Formula	Space group	System	Functional	Result
PbSn4S5	I4	(100) surface, 18.3 Å film	DFT-LDA	computed minimum direct band gap 1.058 eV
europium thiosilicate (Eu2SiS4)	P21/m	Lu(Eu) (site 2 of 2), with 12.5% lutetium	GGA-PBEsol	computed HOMO-LUMO gap 0.000 eV
CoRu2PtNi3 intermetallic	Imm2	-	r²SCAN	net magnetic moment μ 0.8 Bohr magnetons per atom
(010)-oriented CdPb2SeTe2 surface	Imm2	film 6.2 angstroms in thickness	GGA-PBEsol	surface energy 0.2 J/m²